Computed values

Q: What does PBE+U give for BiMn₂O₆Sb (R3, No. 146) (biaxial ε∥ = +0.75%, (0001) plane)?
A: The maximum site-projected spin moment is 3.988 μB.